Formula & Case & Functional & Remark & Log10 of the rate constant of the reaction from the adsorbed state in s⁻¹ (250 °C) & Log10 of the reaction probability per collision (250 °C) \\
\hline
aminated (001) facet of monoclinic HfO₂ with bridge sites occupied by NH₂ at 3.8 groups/nm² and OH at 3.8 groups/nm² & reaction O-H* + HfCl4 → O-HfCl3* + HCl at a full inhibitor layer of butanethiol (bound by BuSH + NH2* → C4H9S* + NH3; 3.8 per nm²), 1.06 nm² cell, gas at 10 Pa & transition-state theory on optB88-vdW//r2SCAN+rVV10 & not checked against measurements; from a constrained structure, not a true saddle; the slab has a lower form; the top is only an upper limit; the top may be a constrained point on the way into the layer; with estimated vibrations & 5.7 & -7.5 \\